First-principles data

PBEsol on HSE06 geometries gives Mg on Si's site next to P on C's site in 4H-SiC (P63mc) (4H polytype, charge +2, spin 3/2, on the quasi-cubic site of C and the quasi-cubic site of Si, about C3v symmetry) a total spin population on the C atoms of 2.42 electrons, a total spin population on the Mg atoms of 0.11 electrons, a total spin population on the P atoms of 0.20 electrons and a total spin population on the Si atoms of 0.27 electrons.